Crystal, Symmetry, System, Functional, Remark, Result
perovskite CrNdO3, -, T = 600 K, r²SCAN+U, -, cubic forces at classical thermal displacements percent of harmonic 19; four phonon percent of heat carrying phonons scattering 8; tunnelling percent of conductivity 12
NdB3O6, C2/c, T = 300 K, r2SCAN meta-GGA, -, lattice thermal conductivity 5.9 W/(m K); isotopically pure lattice thermal conductivity 6.1 W/(m K); lattice thermal conductivity in 100 nm grains 4.7 W/(m K); lattice thermal diffusivity 2.6 mm²/s; isochoric heat capacity 2.32 MJ/(m³ K); heat capacity weighted anharmonic linewidth percent of frequency 1.6
Ti2CdC, P63/mmc, -, r2SCAN meta-GGA, without LO-TO splitting, highest zone-center phonon frequency 635 cm⁻¹
LiSrBO3, P21/c, at 300 K, r2SCAN meta-GGA, -, lattice thermal conductivity 3.3 W/(m K); isotopically pure lattice thermal conductivity 3.3 W/(m K); lattice thermal conductivity in 100 nm grains 2.5 W/(m K); lattice thermal diffusivity 1.4 mm²/s; isochoric heat capacity 2.41 MJ/(m³ K); heat capacity weighted anharmonic linewidth percent of frequency 3.1